DFT results

Q: What does rev-vdW-DF2 give for monoclinic Hf2SSe3 (Pm)?
A: The hole mass (harmonic mean over directions) is 0.260 m_e.